Calculated properties

Q: What does r2SCANh give for Zn₁₅PbSi₁₆As₁₆P₁₆ (C2)?
A: The formation energy from the elements is -0.31 eV/atom.

Q: What does DFT-r2SCAN give for Co₂Ga₂Ge (P3̄m1)?
A: The formation energy from the elements is -0.15 eV/atom.

Task: estimate the DFT-r2SCAN result for Cu₅Au₄ (I4/mmm).
Answer: formation energy from the elements -0.04 eV/atom

Task: estimate the DFT-r2SCAN result for La3InC (Pm-3m).
Answer: formation energy from the elements -0.46 eV/atom

Task: estimate the r2SCAN+rVV10 result for Tl₂BiSbTe₄ (P2/m).
Answer: formation energy from the elements -0.29 eV/atom

Task: estimate the DFT (LDA) result for BaAuSn3 (I4mm).
Answer: formation energy from the elements -0.59 eV/atom

Q: What does PBE0 give for LiCaAlF₆ (P3̄1c)?
A: The formation energy from the elements is -3.75 eV/atom.

Task: estimate the DFT-r2SCAN result for Ba₂NbF₈ (Cm).
Answer: formation energy from the elements -3.81 eV/atom